When Al–Gd co-doped polar o-phase Hf0.5Zr0.5O2 (Pca2_1) with Al on 3.12% and Gd on 3.12% of cation sites, compensated by vacancies on 1.56% of O sites (stress-free, one quasi-random Hf15Zr15AlGdO63 cell, single domain, axis 1 the long one and 3 along the polarization as counted from fluorite) is calculated with HSE06 hybrid DFT (remark: not checked against measurements), the C44 is 84 GPa, the C55 is 68 GPa and the C66 is 110 GPa.